Calculated properties

CdNi₂O₄ (Fd-3m) by LDA → electronic density of states near the Fermi level (within about 0.4 eV) 0.621 states/eV per atom, electron spin polarization in an energy window around EF 49.01 %, maximum spin magnetic moment on a single atom 0.595 Bohr magnetons
CsCl-type IrAl by PBE (remark: doubtful) → electronic density of states near the Fermi level (within about 0.4 eV) 0.258 states/eV per atom
Hf₂S (P6₃/mmc), neutral hafnium vacancy defect, supercell of 24 atoms by PBE (remark: doubtful) → electronic density of states near the Fermi level (within about 0.4 eV) 0.501 states/eV per atom
BaSrAl4Ga4 (C2/m) by r²SCAN → electronic density of states near the Fermi level (within about 0.4 eV) 0.273 states/eV per atom
W2MoGe2Si4 (Fmm2), neutral Ge-on-Si antisite (next to 4 Ge, 1 Mo, 1 Si and 4 W), 27-atom cell by LAK → electronic density of states near the Fermi level (within about 0.4 eV) 0.110 states/eV per atom
ZnSiAs2 (R3m) by revPBE → electronic density of states near the Fermi level (within about 0.4 eV) 0.155 states/eV per atom
Li5Sn2 (R-3m), neutral Li vacancy (next to 4 Li and 4 Sn), 28-atom cell by r²SCAN → electronic density of states near the Fermi level (within about 0.4 eV) 0.172 states/eV per atom
IrCoGeSi (P2₁) by r²SCAN → electronic density of states near the Fermi level (within about 0.4 eV) 0.409 states/eV per atom